Within LAK on r2SCAN geometries, a Zn atom (bonded to 4 O at 1.90 to 2.19 Å) in a-InGaZnO₄ cooled at a rate of 270 × 10¹² K/s (defect-free, quenched sample 5) (remark: such values missed their lab check; a learned potential made the glass) is found to have a C_Q (e²qQ/h) of ⁶⁷Zn of -32.1 MHz.